DFT results

Compound & Space group & Case & Functional & Remark & Result \\
\hline
AgCdHgBSe4 & I-4 & - & GW (G0W0@r2SCAN) & - & calculated VBM–CBM gap 0.83 eV \\
Lu3PdNi2 & P4/mmm & on the lattice of Sc3PdNi2 & DFT (LDA) & - & density of electronic states g(E) within roughly 0.2 eV on either side of the Fermi level 0.543 states/eV per atom \\
SmZn$_{2}$Ge$_{2}$ & #139 & - & PET-OMat-S (machine-learned potential) & doubtful: it relaxed to a cell whose proportions differ from the given one's by over 8% & bulk modulus B 76 GPa \\
RhPtNiGa & #216 & (110) biaxial strain, ε = +2.25% & DFT-PBEsol & - & density ρ 13.16 g/cm³; avg. NN distance r$_{NN}$ 2.554 angstrom; minimum first-shell coordination distance d$_{min}$ of Rh 2.549 angstrom; longest center-to-vertex distance in the Rh coordination polyhedron 2.642 angstrom; out-of-plane strain normal to (110) -2.134 % \\